Compound; Symmetry; Theory; Theoretical electronic band gap [eV]
CoCrBaP2; I-4m2, no. 119; HSE06; 0.0
HgBaBr6; P2/m, no. 10; HSE06; 2.5
Hf2ScSr3O9; P-3m1, no. 164; r2SCAN; 0.0
C17H17ClN2O3; P-1, no. 2; HSE06; 3.5
Pu2CsCl8; P4/mmm, no. 123; r²SCAN+rVV10; 0.0
MnY2B10; Pbam, no. 55; r2SCAN; 0.0
NaPbAuS2; P2/c; r²SCAN+rVV10; 1.0
RbCuMgF6; Imma; HSE06; 3.7
RhYH6; R-3m, no. 166; HSE06; 1.9
UY2CeO8; Pmmm, no. 47; HSE06; 2.9
Pb2Li6O7; P-1, no. 2; HSE06; 2.8
ordered ZnW0.5Mo0.5O3; P21/c, no. 14; r²SCAN+U; 1.4